Calculated properties

ωB97M-V//ωB97X-D3(BJ) predicts that gaseous MnCl(CO)5 (name: pentacarbonylchloromanganese) (remark: not checked against measurements) has an electron affinity (adiabatic) of 1.19 eV and an anion vertical electron detachment energy (VEDE) of 2.14 eV.

ωB97M-V//ωB97X-D3(BJ) predicts that gaseous VCl3(NCO) (name: trichloro(isocyanato)vanadium) (remark: not checked against measurements; far from the other functionals) has an electron affinity (adiabatic) of 4.30 eV and an anion vertical electron detachment energy (VEDE) of 4.80 eV.

ωB97M-V//ωB97X-D3(BJ) predicts that gaseous InH(NMe3) (name: hydrido(trimethylamine)indium) (remark: not checked against measurements; the ion is at best metastable; a dipole-bound anion wouldn't show in this basis) has an adiabatic electron affinity (AEA) with the anion as a loose complex of fragments of -0.13 eV.

PBE0-D3(BJ)//ωB97X-D3(BJ) gives gaseous SiF3Cl (name: chlorotrifluorosilane) (remark: this method's mean absolute error is over its lab check's limit) an electron affinity (adiabatic) of 0.23 eV.

PBE0-D3(BJ)//ωB97X-D3(BJ) predicts that gaseous SeF (name: selenium monofluoride) (remark: this method's mean absolute error is over its lab check's limit) has an electron affinity (adiabatic) of 2.17 eV.

CCSD(T)//ωB97X-D3(BJ) predicts that gaseous SbH2(NHMe) (name: dihydrido(methylamido)antimony) (remark: not checked against measurements; the ion is at best metastable) has an electron affinity (adiabatic) of -0.32 eV and an anion vertical electron detachment energy (VEDE) of 0.64 eV.

B2GP-PLYP-D3(BJ)//ωB97X-D3(BJ) gives gaseous Ga(OSiH3) (name: (siloxo)gallium) (remark: not checked against measurements; more diffuse functions might bind the anion more; the ion is at best metastable) an electron affinity (adiabatic) of -0.07 eV and an anion vertical electron detachment energy (VEDE) of 0.11 eV.

r2SCAN-D4//ωB97X-D3(BJ) predicts that gaseous Pt(allyl)2 (name: bis(allyl)platinum) (remark: not checked against measurements; the ion is at best metastable) has an adiabatic electron affinity EA_ad (anion undergoes rearrangement) of -0.14 eV and a vertical detachment energy of the rearranged anion of 0.39 eV.

ωB97M-V//ωB97X-D3(BJ) gives gaseous Pd (name: palladium atom) (remark: not checked against measurements) an electron affinity (adiabatic) of 0.20 eV.

ωB97M-V//ωB97X-D3(BJ) gives gaseous SiHEt (name: ethylhydridosilicon) an electron affinity (adiabatic) of 0.67 eV.

ωB97M-V//ωB97X-D3(BJ) predicts that gaseous C7H4N (SMILES N#Cc1[c]cccc1) (remark: not checked against measurements) has an electron affinity (adiabatic) of 1.98 eV.

CCSD(T)//ωB97X-D3(BJ) gives gaseous TeH(vinyl) (name: hydrido(vinyl)tellurium) (remark: not checked against measurements; the ion is at best metastable) an electron affinity (adiabatic) of -0.28 eV and an anion vertical electron detachment energy (VEDE) of 1.06 eV.

PBE0-D3(BJ)//ωB97X-D3(BJ) gives gaseous SiFClBr2 (name: dibromochlorofluorosilane) (remark: not checked against measurements) an electron affinity (adiabatic) of 1.10 eV and an anion vertical electron detachment energy (VEDE) of 2.91 eV.

ωB97M-V//ωB97X-D3(BJ) gives gaseous SbH2(SiMe3) (name: dihydrido(trimethylsilyl)antimony) (remark: not checked against measurements; the ion is at best metastable) an electron affinity (adiabatic) of -0.51 eV and an anion vertical electron detachment energy (VEDE) of 0.89 eV.

B2GP-PLYP-D3(BJ)//ωB97X-D3(BJ) gives gaseous Ge2H6 (name: digermane) (remark: not checked against measurements; the ion is at best metastable) an electron affinity (adiabatic) of -0.36 eV and an anion vertical electron detachment energy (VEDE) of 1.07 eV.

ωB97M-V//ωB97X-D3(BJ) predicts that gaseous CF3CH(CF2)OH (remark: not checked against measurements) has an electron affinity (adiabatic) of 1.74 eV.

ωB97M-V//ωB97X-D3(BJ) gives gaseous AlMe(PH3) (name: methyl(phosphine)aluminium) (remark: not checked against measurements; more diffuse functions might bind the anion more; the ion is at best metastable) an electron affinity (adiabatic) of -0.10 eV and an anion vertical electron detachment energy (VEDE) of 0.17 eV.

PBE0-D3(BJ)//ωB97X-D3(BJ) gives gaseous SnMe3(Me-amd) (name: (N,N'-dimethylacetamidinato)trimethyltin) (remark: not checked against measurements; the ion is at best metastable) an adiabatic electron affinity EA_ad (anion undergoes rearrangement) of -0.38 eV and a vertical detachment energy of the rearranged anion of 1.48 eV.

CCSD(T)//ωB97X-D3(BJ) predicts that gaseous HfMe(NMe2) (name: (dimethylamido)(methyl)hafnium) (remark: not checked against measurements; the spin-orbit correction may lower a closed shell slightly too much; more diffuse functions might bind the anion more) has an electron affinity (adiabatic) of 0.15 eV.

ωB97M-V//ωB97X-D3(BJ) gives gaseous CH2FCl (name: chlorofluoromethane) (remark: not checked against measurements) an adiabatic electron affinity (AEA) with the anion as a loose complex of fragments of 0.30 eV.

PBE0-D3(BJ)//ωB97X-D3(BJ) gives gaseous HfF(NH3) (name: amminefluorohafnium) (remark: not checked against measurements; a ground state's spin is unsure; more diffuse functions might bind the anion more) an electron affinity (adiabatic) of 0.21 eV and an anion vertical electron detachment energy (VEDE) of 0.22 eV.

ωB97M-V//ωB97X-D3(BJ) gives gaseous WF4(OtBu) (name: (tert-butoxo)tetrafluorotungsten) (remark: not checked against measurements) an electron affinity (adiabatic) of 1.78 eV.

PBE0-D3(BJ)//ωB97X-D3(BJ) predicts that gaseous Se(iPr)2 (name: diisopropylselenium) (remark: not checked against measurements; the ion is at best metastable) has an adiabatic electron affinity (AEA) with the anion as a loose complex of fragments of -0.40 eV and a vertical detachment energy (VDE) of the anion as a loosely bound fragment complex of 1.93 eV.

ωB97M-V//ωB97X-D3(BJ) gives gaseous Si(CH2Ph)Cl2 (name: (benzyl)dichlorosilicon) (remark: not checked against measurements) an electron affinity (adiabatic) of 2.52 eV.